| Compound | Case | Theory | Remark | min. d(Zr–Mo), adsorbate Zr to surface Mo [Å] |
|---|---|---|---|---|
| ZrCl4 adsorbed on bare β-Mo2N(001) | coverage 0.69 per nm², intact | rev-vdW-DF2 | the surface is metastable, as it has a lower form | 2.96 |